perovskite CaHfO3, (111) film at +2% biaxial strain, space group P21/c
functional: r2SCAN+rVV10
remark: not checked against measurements
O-projected weight of the valence band edge: 0.94
Hf-projected weight of the valence band edge: 0.05
fractional contribution of hafnium to the conduction band edge: 0.84
fractional contribution of calcium to the conduction band edge: 0.08
fractional contribution of oxygen to the conduction band edge: 0.08

β-Si3N4(0001) with 6.0 F and 6.0 NH per nm², recoil ejection of SiF from the surface, 1.50 nm² cell, 0 K, initial velocity along the outward normal given to the whole SiF unit, which is anchored by 3 Si-N bonds and whose Si sits 1.28 Å below the top atom
functional: r2SCAN molecular dynamics
remark: not checked against measurements; the threshold for a recoil of one of its atoms alone could be quite different
threshold recoil energy (at which the Si leaves as SiF(NH)): 21.3 eV

the reaction Al(C2H5)F2* → Al(C2H5)F* + F* on Al/Co-terminated CoAl(110)
functional: rev-vdW-DF2
remark: this method puts whole depositions too far uphill
energy of reaction with all species adsorbed separately: 0.54 eV

gaseous TiCl2(NH2), name: amidodichlorotitanium
functional: binary-encounter-Bethe (BEB) theory on Hartree-Fock orbitals with an ωB97M-V threshold
remark: not checked against measurements; Hartree-Fock's electronic state may differ from DFT's
total cross section for ionization by electron impact at 10 eV: 0.131 Å²
total cross section for ionization by electron impact at 12 eV: 0.310 Å²
total cross section for ionization by electron impact at 15 eV: 1.66 Å²
total cross section for ionization by electron impact at 20 eV: 4.55 Å²
total cross section for ionization by electron impact at 30 eV: 8.28 Å²
total cross section for ionization by electron impact at 50 eV: 11.3 Å²